Computed values

Formula; Symmetry; Case; Functional; Remark; Result; measured
ilmenite-type ZnTiO3; R-3; -1.2% biaxial strain in the (0001) plane; r²SCAN; -; calculated smallest direct gap 3.495 eV; unstrained ZnTiO3 (R-3): band gap = 3.1 eV
Al2BPAs2; P3m1; at 12 GPa; revM11; -; calculated smallest direct gap 5.948 eV; -
hafnium platinum silicide (HfPtSi); F-43m; -; r²SCANh; -; calculated smallest direct gap 2.994 eV; -
Ga4S4TeSe; Imm2; lattice fixed to that of Al4S4TeSe; PBEsol; -; calculated smallest direct gap 2.058 eV; -
lead magnesium iodide (Pb2MgI6); P-31m; -; evGW0@r²SCAN; -; calculated smallest direct gap 3.874 eV; -
TiPt2S2Se4; P3m1; -; HISS; -; calculated smallest direct gap 0.833 eV; -
NbSe2I2; C2/m; -; r²SCAN+D3(BJ); -; calculated smallest direct gap 1.257 eV; -
CdZnGeO4; Pmc21; -; HSE06; doubtful: it relaxed to a cell whose proportions differ from the given one's by over 8%; "calculated smallest direct gap 2.083 eV; hole mass (harmonic mean over directions) 1.925 m_e"; -